[Stillinger-Weber (force field)] Cd3ZnSe4 (space group P3m1): average volume per atom = 26.3 Å³ per atom
[TPSS] L12 AgCu₃, (001) biaxial strain, ε = +1%: average volume per atom = 13.0 Å³ per atom